{"formula": "tetrataenite (NiFe)", "case": "uniaxially strained by -1.2% along [001]", "xc": "r²SCAN-L", "density of states within about 0.2 eV of the Fermi level [states/eV per atom]": 0.604, "mean Fermi velocity [10⁵ m/s]": 4.781, "spin polarisation near the Fermi level [%]": -51.01, "largest spin moment on one atom [μB]": 2.705, "energy relative to the unstrained cell [meV/atom]": 0.692, "uniaxial stress, positive in tension [GPa]": -2.323, "measured": "unstrained Fe0.5Ni0.5 (alloy, Fm-3m): ordered moment 2.6 μB (for Fe, neutron diffraction and magnetometry)"}
{"formula": "TaFePb2O6", "sg": "P4/mmm, no. 123", "xc": "mBEEF", "remark": "not the ground state", "formation energy [eV per atom]": -1.92}
{"formula": "Ti3PtB4", "sg": "Pmmm", "xc": "PET-OMat-S (machine-learned potential)", "bulk modulus [GPa]": 223}
{"formula": "WGaAlO6", "sg": "P-31c, no. 163", "xc": "vdW-DF-cx", "remark": "doubtful", "electron effective mass [electron masses]": 1.73}
{"formula": "Bi5As4Se", "sg": "Immm, no. 71", "xc": "r²SCAN", "density [g/cm³]": 8.657, "mean distance to the nearest neighbour [Å]": 2.938, "lattice constant a [Å]": 4.137, "lattice constant b [Å]": 6.004, "lattice constant c [Å]": 21.98, "mean distance from the Se site to its 6 nearest neighbours [Å]": 3.097}
{"formula": "Cu2Cr4CN", "sg": "Pmm2, no. 25", "case": "uniaxially strained by +1.5% along [001]", "xc": "vdW-DF-C09", "magnetic moment [μB per atom]": 0.00}
{"formula": "Zn2SeO", "sg": "P-4m2, no. 115", "xc": "HSE06", "remark": "doubtful", "hole mass (harmonic mean over directions) [m_e]": 0.594}
{"formula": "Ru4CoPtAl6", "sg": "P4/mmm", "case": "+1% biaxial strain in the (001) plane, other dimensions held", "xc": "PBEsol", "density of states within about 0.4 eV of the Fermi level [states/eV per atom]": 0.630, "energy relative to the unstrained cell [meV/atom]": 3.629, "mean in-plane stress, positive in tension [GPa]": 4.550}